Calculated properties

[HSE] Rb3Tb2YO6 in C2/m (remark: 4f levels left out): computed electronic band gap = 5.1 eV
[HSE] SiO2 (silicon(IV) oxide) in P21/c: computed electronic band gap = 7.5 eV [lab value: SiO2 (phase not stated): band gap 9.0 eV (indirect)]
[r²SCAN] Sr3Ag11 in Immm: computed electronic band gap = 0.0 eV
[HSE] CaEu2TaO6 in P21/c: computed electronic band gap = 0.0 eV